Crystal, Case, Theory, Remark, Energy of the adsorbed products relative to the separated reactants [eV]
Mo(110) (clean surface), "reaction MoO2Cl2 → MoO2Cl* + Cl* at a full inhibitor layer of 1,3-dimethylimidazol-2-ylidene (bound by IMe → C5H7N2* + ½ H2; 2.6 per nm²), less one molecule per cell,, supercell area of 1.54 nm²", r2SCAN+rVV10, not checked against measurements; its electronic state is in doubt, -4.60